## SrCr4Se8 [R-3m], spins ferromagnetic
DFT-PBEsol results
formation enthalpy: -0.68 eV/atom

## Cd2 Mg1 S1 Se2 [P3m1, no. 156]
DFT-r2SCAN results
formation enthalpy: -0.94 eV/atom